Calculated properties

crystal; symmetry; system; method; NQCC of ¹¹⁵In [MHz]; asymmetry parameter of the electric-field-gradient (EFG) tensor; spin density integrated over the atom's Voronoi cell [electrons]; l = 0 projected spin population in the atom's PAW sphere [electrons]; spin-up minus spin-down p occupation in the atom's PAW sphere [electrons]
InGaZnO4; P2/m; Li on Zn's site next to Si on Ga's site, Ga and Zn ordered in rows, charge +1, spin 1/2, about C1 symmetry, nucleus: In with 6 O at 2.15 to 2.25 Å, 3.11 Å from the atom with the most spin; HSE06; 200; 0.54; -0.003; -0.001; -0.002